compound	symmetry	system	functional	remark	result
Al3Hf	I4/mmm	free-standing 1.16 nm thick (101) film, D022 structure, 13 atomic layers, both faces Al-terminated and cut 0.90 Å above the next Al layer, 300 K, current along [010]	PBEsol on rescaled r2SCAN geometries	not checked against measurements; partly reconstructed from the ideal cut	ballistic conductance per width 5.64 G₀/nm; ballistic conductance per cross-sectional area 0.375 ×10¹⁵ S/m²; ratio to the bulk's ballistic conductance per area 0.721; ratio to the bulk's conductivity (at the same constant relaxation time) 0.603
Si0.5Ge0.5(100)-(2×1), with one Cl on each dimer atom	-	N atom (bonded to 2 C and Hf; one of 3 alike) of intact adsorbed Hf(NMe2)4, coverage 0.82 per nm²	PBEsol ΔSCF on r2SCAN+rVV10 geometries	not checked against measurements; one random arrangement of the alloy; at best metastable, as a reacted form is lower	core-level N 1s binding-energy shift (relative to N bonded to 2 C and Hf in gaseous Hf(NMe2)4) 0.16 eV
ZnO in the flat-layer P6_3/mmc-type hexagonal structure (planarity imposed), 8.33% of cation sites occupied by Cd	-	-2% biaxial strain relative to the wurtzite phase's (0001) plane, one Zn44Cd4O48 SQS cell	r2SCAN+rVV10	-	volume per cation site 23.69 Å³; c/a ratio 1.683; mean in-plane stress (positive if tensile) -14.5 GPa
diffusion of the interstitial H along the coincidence interface of RuAl(110) with Si-terminated 3C-SiC(111)	-	lattices matched 13:20 by surface cells, in-plane rotation 16.1°, SiC lattice strained to fit by 0.8% and -1.3%	GGA-PBEsol	the same calculation in r2SCAN missed its lab check; an idealized interface	segregation energy from the same defect in bulk RuAl (negative if bound) -0.71 eV
hydroxylated β-Ga2O3(010) surface (5.8 terminal OH nm⁻², 5.8 bridging OH nm⁻²)	-	reaction O-Sn(iPr)(NMe2)2* + H2O → O-Sn(iPr)(NMe2)(OH)* + HNMe2 (co-reactant's ligand exchange; following O-H* + Sn(iPr)(NMe2)3 → O-Sn(iPr)(NMe2)2* + HNMe2; the grafted Sn is bonded to one O and two OH of the surface), surface supercell of 1.37 nm²	ωB97M-V//r2SCAN+rVV10	not checked against measurements; the reference surface relaxed to a lower form	adsorption energy before reaction (negative if bound) -1.01 eV; reaction energy (from the separated reactants to the separated products, at the best site found) -1.09 eV; reaction energy (from the separated reactants to the adsorbed products, before desorption) -0.32 eV
(Ca, Hf)-codoped Al0.75Sc0.25N in the rocksalt structure (8.33% and 8.33% of cation sites, respectively)	-	relaxed lattice parameters and positions (zero stress), one Al28Sc12Hf4Ca4N48 SQS, no configurational averaging	HSE06 on r2SCAN+rVV10 geometries	not checked against measurements	highest filled level relative to the wurtzite phase's (aligned at the anions) 0.74 eV; lowest empty level relative to the wurtzite phase's (aligned at the anions) -0.78 eV
pristine (111) facet of Pt	-	ordered monolayer of the amine C8H19N (R-NH2 → RNH2*, R = octyl), Γ = 3.75 molecules nm⁻², 1/cell	BEEF-vdW on rev-vdW-DF2 geometries	not checked against measurements	reaction energy per molecule (from the uncoated surface and the gas, negative if favourable) -1.13 eV; work function of the uncoated surface 5.92 eV
MoSi2(110) surface step CHOH(a) → COH(a) + H(a) (tetragonal phase, Mo/Si-terminated)	-	-	optB88-vdW//rev-vdW-DF2	not checked against measurements	reaction energy (each species adsorbed separately) -0.37 eV
clean m-HfO2(-111)	-	one impact of a neutral 25 eV O atom, perpendicular incidence, aimed 0.1 Å off the highest Hf atom, path 1.69 Å from O (at the top) and 0.10 Å from Hf (0.9 Å below the top), substrate at 0 K, at maximum force on the projectile	RPBE on r2SCAN geometries	not checked against measurements; one trajectory, not a mean	potential energy (relative to the slab at rest and the projectile far away) 22.91 eV
amorphous InGaZnO_x (In/Ga/Zn molar ratio 10/1/1)	-	O atom (bonded to 3 In; to 4 In without the defect; 3.11 Å from the defect) at an O vacancy (charge 0; the missing O was bonded to 3 In and 1 Ga; nearest metals Ga at 1.7 Å, In at 1.9 Å, In at 2.4 Å, In at 2.9 Å and In at 3.5 Å)	r²SCAN	such values missed their lab check; a learned potential made the glass	quadrupole coupling C_Q of ¹⁷O 3.30 MHz; field-gradient asymmetry η 0.86
SiH3CH3/NbSi2(10-12) (Si termination, CH3 precoverage 7.8 nm⁻²)	-	A = 1.53 nm²	RPBE//rev-vdW-DF2	the same calculation in rev-vdW-DF2 missed its lab check on clean surfaces; the surface itself rearranges; may include a further rebuilding of the surface; it binds differently on the clean surface	change in adsorption energy from the clean surface (positive if weaker) 0.21 eV
the aqueous conversion of [Ti(SO4)2(H2O)4] (pentagonal bipyramidal, singlet, ligand bound by 3 sulfuryl O) to [Ti(HSO4)(SO4)(OH)(H2O)3] (octahedral, singlet, ligand bound by 2 sulfuryl O, protonated at sulfuryl O)	-	balanced by liquid water; ligand, in any protonation state: sulfate	r2SCAN-D4/SMD//B3LYP-D4 with no outer waters	not checked against measurements	standard Gibbs energy change at 25 °C -10.6 kJ/mol